Simulation summary

| Crystal | Symmetry | Functional | Result |
|---|---|---|---|
| Ga2Si2O7 | P21/c | DFT-r2SCAN | root-mean-square displacement of oxygen atoms along a at 298 K 0.085 Å; root-mean-square displacement of oxygen atoms along b at 298 K 0.080 Å; rms thermal displacement of O atoms parallel to c at 298 K 0.081 Å |
| MgFe(SeO₄)₂ | I4̄m2 | r²SCAN+U | rms thermal displacement of O atoms parallel to c at 298 K 0.110 Å; rms thermal displacement of O atoms normal to the c axis at 298 K 0.125 Å |
| Ba₃BiO₃Cl₃ | Pnma | r²SCAN+rVV10 | root-mean-square displacement of barium atoms along a at 298 K 0.116 Å; root-mean-square displacement of barium atoms along b at 298 K 0.113 Å; rms thermal displacement of Ba atoms parallel to c at 298 K 0.122 Å; root-mean-square displacement of bismuth atoms along a at 298 K 0.108 Å; root-mean-square displacement of bismuth atoms along b at 298 K 0.113 Å; rms thermal displacement of Bi atoms parallel to c at 298 K 0.107 Å |
| CoSi₃P₃ | P2₁ | DFT-r2SCAN | root-mean-square displacement of cobalt atoms along a at 298 K 0.054 Å; root-mean-square displacement of cobalt atoms along b at 298 K 0.054 Å; rms thermal displacement of Co atoms parallel to c at 298 K 0.055 Å; root-mean-square displacement of silicon atoms along a at 298 K 0.067 Å; root-mean-square displacement of silicon atoms along b at 298 K 0.068 Å; rms thermal displacement of Si atoms parallel to c at 298 K 0.066 Å |
| HgCd₃O₄ | Pmn2₁ | DFT-r2SCAN | root-mean-square displacement of oxygen atoms along a at 298 K 0.121 Å; root-mean-square displacement of oxygen atoms along b at 298 K 0.121 Å; rms thermal displacement of O atoms parallel to c at 298 K 0.130 Å |
| t-lithium iron dioxide | Pna2₁ | r²SCAN+U | root-mean-square displacement of oxygen atoms along a at 298 K 0.086 Å; root-mean-square displacement of oxygen atoms along b at 298 K 0.086 Å; rms thermal displacement of O atoms parallel to c at 298 K 0.090 Å |
| KFeH₄P₄O₁₄ | P1̄ | r²SCAN+U+rVV10 | root-mean-square displacement of oxygen atoms along a at 298 K 0.116 Å; root-mean-square displacement of oxygen atoms along b at 298 K 0.120 Å; rms thermal displacement of O atoms parallel to c at 298 K 0.114 Å |
| FeV₂O₄ | I4₁/a | r²SCAN+U | rms thermal displacement of Fe atoms parallel to c at 298 K 0.071 Å; rms thermal displacement of Fe atoms normal to the c axis at 298 K 0.091 Å; rms thermal displacement of V atoms parallel to c at 298 K 0.069 Å; rms thermal displacement of V atoms normal to the c axis at 298 K 0.065 Å; rms thermal displacement of O atoms parallel to c at 298 K 0.075 Å; rms thermal displacement of O atoms normal to the c axis at 298 K 0.074 Å |
| CsSmZnTe₃ | Cmcm | r²SCAN+rVV10 | root-mean-square displacement of cesium atoms along a at 298 K 0.144 Å; root-mean-square displacement of cesium atoms along b at 298 K 0.143 Å; rms thermal displacement of Cs atoms parallel to c at 298 K 0.194 Å; root-mean-square displacement of samarium atoms along a at 298 K 0.103 Å; root-mean-square displacement of samarium atoms along b at 298 K 0.139 Å; rms thermal displacement of Sm atoms parallel to c at 298 K 0.108 Å |
| AgCuGa2O4 | P-6m2 | DFT-r2SCAN | rms thermal displacement of Ag atoms parallel to c at 298 K 0.064 Å; rms thermal displacement of Ag atoms normal to the c axis at 298 K 0.095 Å; rms thermal displacement of Cu atoms parallel to c at 298 K 0.060 Å; rms thermal displacement of Cu atoms normal to the c axis at 298 K 0.114 Å; rms thermal displacement of Ga atoms parallel to c at 298 K 0.072 Å; rms thermal displacement of Ga atoms normal to the c axis at 298 K 0.061 Å |
| CuBO₂ | I4̄2d | DFT-r2SCAN | rms thermal displacement of Cu atoms parallel to c at 298 K 0.115 Å; rms thermal displacement of Cu atoms normal to the c axis at 298 K 0.093 Å; rms thermal displacement of B atoms parallel to c at 298 K 0.065 Å; rms thermal displacement of B atoms normal to the c axis at 298 K 0.064 Å; rms thermal displacement of O atoms parallel to c at 298 K 0.073 Å; rms thermal displacement of O atoms normal to the c axis at 298 K 0.067 Å |
| BaInGaF₆ | P3m1 | DFT-r2SCAN | rms thermal displacement of F atoms parallel to c at 298 K 0.146 Å; rms thermal displacement of F atoms normal to the c axis at 298 K 0.136 Å |
| BaLaGa₃O₇ | Cmm2 | DFT-r2SCAN | root-mean-square displacement of barium atoms along a at 298 K 0.096 Å; root-mean-square displacement of barium atoms along b at 298 K 0.078 Å; rms thermal displacement of Ba atoms parallel to c at 298 K 0.088 Å; root-mean-square displacement of lanthanum atoms along a at 298 K 0.067 Å; root-mean-square displacement of lanthanum atoms along b at 298 K 0.100 Å; rms thermal displacement of La atoms parallel to c at 298 K 0.086 Å |
| Ba₆O₅F | C2/m | DFT-r2SCAN | root-mean-square displacement of barium atoms along a at 298 K 0.093 Å; root-mean-square displacement of barium atoms along b at 298 K 0.094 Å; rms thermal displacement of Ba atoms parallel to c at 298 K 0.093 Å; root-mean-square displacement of oxygen atoms along a at 298 K 0.112 Å; root-mean-square displacement of oxygen atoms along b at 298 K 0.112 Å; rms thermal displacement of O atoms parallel to c at 298 K 0.111 Å |
| GeRuS | Pmn21 | DFT-r2SCAN | root-mean-square displacement of germanium atoms along a at 298 K 0.069 Å; root-mean-square displacement of germanium atoms along b at 298 K 0.063 Å; rms thermal displacement of Ge atoms parallel to c at 298 K 0.063 Å; root-mean-square displacement of ruthenium atoms along a at 298 K 0.052 Å; root-mean-square displacement of ruthenium atoms along b at 298 K 0.053 Å; rms thermal displacement of Ru atoms parallel to c at 298 K 0.052 Å |
| aluminium oxide (Al₂O₃) | Pbca | DFT-r2SCAN | root-mean-square displacement of aluminum atoms along a at 298 K 0.053 Å; root-mean-square displacement of aluminum atoms along b at 298 K 0.054 Å; rms thermal displacement of Al atoms parallel to c at 298 K 0.055 Å; root-mean-square displacement of oxygen atoms along a at 298 K 0.055 Å; root-mean-square displacement of oxygen atoms along b at 298 K 0.058 Å; rms thermal displacement of O atoms parallel to c at 298 K 0.057 Å |